| Formula | Space group | Functional | Average Ta-site bond length (8 nearest neighbors) [Å] |
|---|---|---|---|
| Ta₂FeNiS₂ | Pm | GGA-PBE | 2.618 |